Calculated properties

VASP (PBE) run on F on strained Si(111) (ε = +0.6%) finished: ΔE_graft = -0.847 eV per site
VASP (PBE) run on (111) C face of zinc-blende SiC strained by −1% with CN, NC and phosphorus each occupying a third of the surface sites finished: ΔE_graft = 0.638 eV per site, ionization potential = 9.85 eV, electron affinity = 8.56 eV